DFT results

Calculations on the BaIrRhCu(11-20) surface [R3m, No. 160] (4.3 Å film) with DFT-HSE06 (remark: doubtful: it includes the strain energy of another functional's geometry) yield a surface energy γ of 1.30 J/m^2. With PET-OMAD-S (machine-learned potential), we obtain for the (11-20) surface of ScAgGe [P-6m2] (6.5 Å film) a surface energy γ of 1.34 J/m^2.